Simulation summary

crystal; symmetry; functional; remark; highest optical phonon frequency at Γ [cm⁻¹]
rhombohedral InBiTl2S4; R-3m; DFT (r2SCAN); without LO-TO splitting; 266
triclinic K3ReO2C4N4; P-1; r²SCAN+rVV10; without LO-TO splitting; 2192
triclinic AlBiB2S6; P1; r²SCAN+rVV10; without LO-TO splitting; 991
CsRb2I6Br; C2/m; r²SCAN+rVV10; without LO-TO splitting; 151
rhombohedral BiTlCs2Cl6; R-3; r²SCAN+rVV10; without LO-TO splitting; 264
PdSiSe; Pca21; r²SCAN+rVV10; without LO-TO splitting; 388
trigonal NbHgO3; P-31m; r²SCAN+D4; without LO-TO splitting; 734
cubic InIrNbLi; F-43m; DFT (r2SCAN); without LO-TO splitting; 399